DFT results

With transition-state theory on rev-vdW-DF2//r2SCAN+rVV10, we obtain for the reaction [C5H7O2]* + AlMe2(OiPr) → Me* + [C5H7O2]AlMe(OiPr)* (AlMe2(OiPr) = isopropoxodimethylaluminium) at a full inhibitor layer of acetylacetone (enol) (bound by Hacac → C5H7O2* + ½ H2; 2.7 per nm²) on bare Cu(111) (1.48 nm² cell, gas at 10 Pa) (remark: not checked against measurements; a product has no bond to the surface, and might desorb; from a constrained structure, not a true saddle; with estimated vibrations) a log10 of the rate constant of the reverse reaction in s⁻¹ at 250 °C of 1.5.
Calculations on the reaction C7H18NSi* + H2O → SiMe3(NEt2) + OH* at a full inhibitor layer of (diethylamino)trimethylsilane (bound by SiMe3(NEt2) → SiC7H18N* + ½ H2; 1.9 per nm²) on pristine Ru(0001) (1.57 nm² cell, gas at 10 Pa) with transition-state theory on rev-vdW-DF2//r2SCAN+rVV10 (remark: r2SCAN+rVV10 missed its lab check on layers' densities and losses) yield a log10 of the rate constant of the reverse reaction in s⁻¹ at 250 °C of 1.2 and a log10 of the probability of reaction per gas-surface collision at 250 °C of -9.7.
Calculations on the reaction Ru(EtCp)(NC4H4) → C11H12NRu* + H* (by C-H scission, on the surface's metal atoms; Ru(EtCp)(NC4H4) = (ethylcyclopentadienyl)(pyrrolyl)ruthenium) at a full inhibitor layer of aniline (bound by aniline → C6H6N* + ½ H2; 4.5 per nm²), less one molecule per cell, on clean TiN(100) surface (1.78 nm² cell, gas at 10 Pa) with transition-state theory on r2SCAN+rVV10 (remark: not checked against measurements; other bonds change too; with estimated vibrations) yield a log10 of the rate constant of the reverse reaction in s⁻¹ at 250 °C of 10.2.
With transition-state theory on r2SCAN+rVV10, we obtain for the reaction Mo(C6H6)2 → C12H11Mo* + H* (by C-H scission) at a full inhibitor layer of aniline (bound by aniline → C6H6N* + ½ H2; 2.7 per nm²), less one molecule per cell, on pristine W(110) (1.48 nm² cell, gas at 10 Pa) (remark: not checked against measurements; a spectator ligand has slipped on or left its metal; an unconfirmed saddle; other bonds change too; with estimated vibrations) a log10 of the rate constant of the reverse reaction in s⁻¹ at 250 °C of 3.6.
Calculations on the reaction [C2H6N]* + MoCl5 → Cl* + [C2H6N]MoCl4 at a full inhibitor layer of (dimethylamino)trimethylsilane (bound by SiMe3(NMe2) + F* → C2H6N* + SiC3H9F; 2.5 per nm²) on a-HfO2 with 6.7 F/nm² (1.19 nm² cell, gas at 10 Pa) with transition-state theory on r2SCAN+rVV10 (remark: not checked against measurements; an unconfirmed saddle; in the adsorbed product the ligand only bridges to the surface; one patch of a glass that a learned potential made; other bonds change too; the slab has a lower form; with estimated vibrations) yield a log10 of the rate constant of the reverse reaction in s⁻¹ at 400 °C of 3.4.